Simulation summary

Q: What does r²SCAN+rVV10 give for a shorted capacitor of wurtzite Al0.67Sc0.33N (0001) between Ti-ended TiN(111) electrodes (8 cation planes thick, ordered alloy with zigzag chains of the rarer cation, rock-salt TiN strained to fit the film, single domain, with Mg in place of all the outermost cations at its top interface, polarized toward the top interface, planes counted from the interface that the polarization points away from) (remark: not checked against measurements; the electrode is strained by up to 5.6%; an interface reacted)?
A: The density of states at the Fermi level in cation plane 1 is 0.073 per eV per cation, the density of states at the Fermi level in cation plane 2 is 0.0084 per eV per cation, the density of states at the Fermi level in cation plane 3 is 0.0010 per eV per cation, the density of states at the Fermi level in cation plane 4 is 0.00021 per eV per cation, the density of states at the Fermi level in cation plane 5 is 0.00090 per eV per cation and the density of states at the Fermi level in cation plane 6 is 0.0041 per eV per cation.